Ni2Al3 (P-3m1), Nb on Ni's site
functional: RPBE on r2SCAN geometries
remark: not checked against measurements; may not be converged with the cell's size
solution energy (against bulk Nb and bulk Ni): 3.51 eV

C on Si's site near the interface of SiO2 on the polar faces of 4H-SiC, 1.4 Å into the 4H-SiC from interface 2, the C face, (000-1), of 4H-SiC against SiO2
functional: HISS
remark: one site in one model; a metastable level in HSE06; includes a wider rearrangement of the stack; the same calculation in HSE06 missed its lab check
transition level above valence band of 4H-SiC (+2/+1): 1.43 eV

clean AlN(10-10), reaction Zn(C2H5)2(g) → ZnC2H5* + C2H5* (dissociative adsorption; ZnC2H5 goes to the N atom and C2H5 to the Al atom) at two bonded surface atoms (bare Al and bare N), 1.23 nm² cell
functional: r2SCAN+rVV10
remark: its k-points omit Γ, so the gap may be too wide
highest occupied level of the slab (before the step, relative to vacuum): -5.84 eV
lowest unoccupied level of the slab (before the step, relative to vacuum): -2.41 eV

amorphous In-Zn mixed oxide with a molar In-to-Zn ratio of 1:2, O atom (bonded to 2 In and 2 Zn; 2.70 Å from the defect) at an O vacancy holding one H (charge -1; as H on metal; the missing O was bonded to 2 In and 2 Zn; nearest metals Zn at 1.9 Å, In at 1.9 Å, Zn at 2.4 Å, In at 2.6 Å and Zn at 3.0 Å)
functional: r2SCAN meta-GGA
remark: such values missed their lab check; a learned potential made the glass; it may ionize in a larger cell; metals trap two of the electrons, and in HSE06 such forms are almost never as stable as charge +1
quadrupole coupling C_Q of ¹⁷O: -0.94 MHz
field-gradient asymmetry η: 0.83

glassy Ga$_{2}$O$_{3}$, Ga atom (with a share of the trapped electrons; neighbours O at 1.88, 1.88 and 1.97 Å; nearest metal Ga at 2.45 Å; 3.74 Å from the defect) at interstitial H (charge -1; as a hydroxyl; nearest metals Ga at 2.3 Å, Ga at 2.5 Å, Ga at 2.7 Å, Ga at 2.8 Å and Ga at 3.0 Å)
functional: r2SCAN meta-GGA
remark: a learned potential made the glass; metals trap two of the electrons; includes a lasting rearrangement of the glass
gain of s electrons in the atom's sphere (relative to the same atom without the defect): 0.09

cubic zinc-blende ZnO with Y substituted on 4.17% of the cation sites and 2.08% of the cation sites left vacant for charge compensation, stress-free, one quasi-random Zn45Y2O48 cell
functional: r2SCAN+rVV10
effective coordination number of Zn: 4.0
mean bond length of Zn: 1.966 Å
effective coordination number of Y: 4.4
mean bond length of Y: 2.207 Å
effective coordination number of O: 3.9
mean bond length of O: 1.971 Å

interstitial hydrogen close to the interface between Al$_{2}$O$_{3}$ and Al$_{0.25}$Ga$_{0.75}$N(0001), 5.0 Å into the Al0.25Ga0.75N from interface 2, the N face, (000-1), of Al0.25Ga0.75N against Al2O3, bonded to 1 N at charge +1, bonded to 1 Al + 2 Ga at charge -1
functional: HISS
remark: one site in one model; a metastable level in HSE06; the same calculation in HSE06 missed its lab check
transition level above valence band of Al0.25Ga0.75N (+1/0): 4.47 eV
transition level above valence band of Al0.25Ga0.75N (0/-1): 2.48 eV

SiO$_{2}$(101) (α-cristobalite, 4.9 single silanols/nm²), band of the rock of CH3 bonded to C (mixed with the rock of CH2 bonded to C and N; the highest in wavenumber of 3 such; one mode per cell) at the reacting site after the step O-H* + SiMe3(NEt2) → O-SiMe2(NEt2)* + CH4, 1.6 nm² cell
functional: DFT (PBEsol)
remark: not checked against measurements; the product may have lower forms
infrared intensity (per cell, field normal to the surface): 1.0 km/mol